DFT results

According to r2SCAN+rVV10 with HSE06 band edges, F(Te) in Ga₂Se₂Te [I4₁md] has a unpaired electrons (charge +1) of 0.00, a unpaired electrons (charge 0) of 1 and a unpaired electrons (charge -1) of 0.00.